Computed values

Formula	Symmetry	Case	Functional	Strain along the (110) plane normal [%]
RuNiSi₄	#123	+1.5% biaxial strain in the (110) plane	PBE	-1.982
chalcopyrite AgAlSe₂	-	+3% biaxial strain in the (110) plane	PBE	-2.533
Ba₂SnTiO₆	#123	+3% biaxial strain in the (110) plane	PBEsol	-1.811
Ba₃TiO₅	#140	-1% biaxial strain in the (110) plane	PBE	0.919
AlCu	#123	+1% biaxial strain in the (110) plane	PBE	-0.557
HfWTi2O8	P-4m2	+1% biaxial strain in the (110) plane	PBE	-0.950
Hf₃ZrO₈	#115	+2% biaxial strain in the (110) plane	PBE	-0.796
Pt2Si	I4/mmm	+3.6% biaxial strain in the (110) plane	PBEsol	-1.865